First-principles data

HSE06 run on SnCd₂Pb₂S₅ (R3̄m) (remark: doubtful: the cells may differ in a second way, such as a distortion that only some of them made, so their differences needn't come from the stated change) finished: theoretical largest energy gap near the Fermi level = 0.893 eV
r²SCAN+rVV10 run on monoclinic FeAsO4 (P21/c), (001) surface, 11.0 Å film (remark: not the ground state) finished: magnetic moment per atom = 0.72 μB per atom
PBEsol run on CrZn8 (I4/mmm) finished: mean atomic volume = 13.7 A^3/atom
HSE06 run on vacancy-ordered double perovskite HfCs₂Br₆ (111) surface (Fm3̄m), 18.7 Å thick film finished: E_vac − E_CBM = 2.50 eV
r2SCAN run on ordered Mg₀.₄Cd₀.₆Se₀.₄Te₀.₆ (Imm2), neutral tellurium vacancy (next to 2 Cd and 2 Mg), supercell of 30 atoms finished: avg. 1NN radial relaxation around the defect (+ outward, − inward) = -0.183 Å, greatest distance moved by any host atom = 0.837 Å
r²SCAN+D3(BJ)-ATM+SOC run on LaBa₃Te₄ (Cmmm), potassium-on-barium substitution (site 1 of 2), 1 out of 12 finished: electronic DOS in a window of about ±0.4 eV centered on the Fermi energy = 0.393 states/eV per atom
r²SCAN+rVV10 run on CoSi₃₁ (P1), intermediate defect pair finished: theoretical energy of the lowest unoccupied state relative to the highest occupied state = 0.041 eV
MACE-MPA-0+D3(BJ) (machine-learned potential) run on Lu₂Ge₂O₇ (110) surface (C2/m), 10.7 Å thick film finished: E_surf = 1.20 J m⁻²
rev-vdW-DF2 run on BiBaSbO₄ (C2/m) finished: electron effective mass = 2.19 mₑ
OFR2 run on LaRhAsF (P4/nmm), (101) surface, 10.9 Å film finished: electronic DOS in a window of about ±0.2 eV centered on the Fermi energy = 0.324 states/eV per atom
HISS run on SnMgGe₂O₆ (R3), nanosheet, number of layers: 3 finished: theoretical band-gap energy = 4.46 eV
HISS+SOC run on CsPtF6, (11-20) film, about 8 Å thick (on the ordered crystal's own axes) finished: work function Φ = 9.19 eV
PBEsol+DMFT run on MnFe6Co7 (P2/m), Ag substituting for Fe (site 1 of 3), 16.7% Ag finished: largest screened d-shell local moment in the paramagnetic phase = 3.002 Bohr magnetons, largest instantaneous d-shell moment m_inst = 3.305 Bohr magnetons
LDA run on Cu₂Y₃ (110) surface (Cmmm), 12.7 Å thick film finished: electronic DOS in a window of about ±0.2 eV centered on the Fermi energy = 1.151 states/eV per atom
AM05 run on W₂Ba₃O₉ (R3̄c), selenium-on-tungsten substitution, 1 out of 4 (remark: doubtful: it includes the strain energy of another functional's geometry) finished: substitution energy E_sub = 7.89 eV
SG4 run on Ir₂MoTi₃ (100) surface (Cmmm), 8.7 Å thick film finished: work function Φ = 4.54 eV
SG4 run on Cs2CaClI3 (Immm), (010) surface, 15.1 Å film finished: theoretical minimum direct band gap = 3.741 eV
r²SCAN+D3(BJ) run on In₂Po₅ (C2/m), nanosheet, 1-layer finished: electron effective mass = 0.23 mₑ
r2SCAN run on AgNi₇B₄ (Imma), intermediate defect pair finished: shortest Ag···Ag pair distance d_min = 3.757 Å
r2SCAN run on SnGe4Si (Cm), (010) surface, 6.1 Å film, hydrogen-capped finished: E_vac − E_CBM = 3.17 eV
HSE06 run on PdSn, (110) film, about 10 Å thick, with Pb for the outermost Sn finished: electronic DOS in a window of about ±0.2 eV centered on the Fermi energy = 0.270 states/eV per atom
LDA run on Pd₂Nb (Fmmm) finished: electronic DOS in a window of about ±0.4 eV centered on the Fermi energy = 0.704 states/eV per atom
r²SCAN+rVV10 run on YNi3Si3 (I4/mmm), Cu substituting for Ni (5-fold site), 1 in 12 finished: substitution energy E_sub = 0.97 eV
HSE06 run on GaMo₄GeC₂ (P6̄m2) finished: electronic DOS in a window of about ±0.4 eV centered on the Fermi energy = 0.430 states/eV per atom